Calculated properties

Within HSE06, on the structure from r²SCAN, of the electrons alone, at long wavelengths, MgGaO(BO3) (Pnma) is found to have a HSE06 birefringence of 0.039 and a refractive index n (HSE06) of 1.754.

Within r2SCAN, Y8P3S4 (C2/m) is found to have a net spin moment of 0.00 μB per atom.

Within r²SCAN+rVV10, As4 Cd1 Si2 Zn1 (I-4) is found to have a formation energy of -0.22 eV atom⁻¹.

Ca6 Ge1 O8 (Fm-3m) was studied in HSE06, where its computed smallest valence-to-conduction band separation at the same k-point equals 4.38 eV and its computed band gap with SOC equals 4.36 eV.